DFT results

According to HSE12, Al$_{3}$Ir$_{2}$La (space group Cmcm) has a calculated bandgap of 0.00 eV. According to DFT-r2SCAN, a neutral missing P atom (v$_{\mathrm{P}}$) in PdMnP (space group P4/nmm) (24-atom cell, chemical potentials of the pure elements) has an E$_{form}$ of 2.21 eV. According to HSEsol, the (110) facet of Al$_{2}$RhTa (space group P4/mmm) (slab thickness = 4.1 Å) has a work function φ of 4.39 eV. At the DFT-PBEsol level, a (110)-oriented slab of In$_{4}$Ti$_{5}$ (~7 Å thick, outermost In replaced by Al) shows a density of states within about 0.2 eV of the Fermi energy of 1.373 states/eV per atom, a degree of spin polarisation around E$_{F}$ of 2.56 % and a maximum site-projected spin moment of 0.316 μB. According to r²SCAN+SOC, Ca2AgZn3Sn4 (space group C222) has a density of states within about 0.4 eV of the Fermi energy of 0.232 states/eV per atom. According to DFT-PBEsol, a substitutional Fe impurity at the Pt site (Fe$_{\mathrm{Pt}}$) in AlPt$_{2}$MgBa (space group I$\bar{4}$m2) (1 out of 10) has a substitution energy of 2.98 eV. At the BEEF-vdW level, the neutral O interstitial (O$_{\mathrm{i}}$) in Pd$_{6}$Sr$_{2}$BSi (space group C2/m) (30-atom simulation cell) shows a density of states within about 0.4 eV of the Fermi energy of 0.376 states/eV per atom. According to HISS, the (110) facet of CdCu$_{2}$SiS$_{2}$Se$_{2}$ (space group Fmm2) (slab thickness = 11.1 Å) has a calculated bandgap of 1.92 eV.